Computed values

Q: What does HSE12s give for orthorhombic SrCo$_2$O$_3$ in Cmmm (remark: doubtful: the cell isn't fully relaxed)?
A: The largest local magnetic moment (spin contribution) is 2.641 μB.

Q: What does MS2 give for trigonal NbMoSeTe$_3$ in P3m1 (remark: doubtful: a missing or small moment may come from starting with too little spin, or none)?
A: The largest local magnetic moment (spin contribution) is 0.000 μB.

Q: What does PBEsol+SOC give for Fr2MoCuI6 in Fm-3m (at 0.5 GPa) (remark: not the ground state)?
A: The largest local magnetic moment (spin contribution) is 2.402 μB and the largest single-atom μ$_{orb}$ (magnitude) is 0.005 μB.

Task: estimate the r2SCAN result for rhombohedral LiFeSn$_2$O$_6$ in R3 (remark: not the ground state).
Answer: largest local magnetic moment (spin contribution) 4.061 μB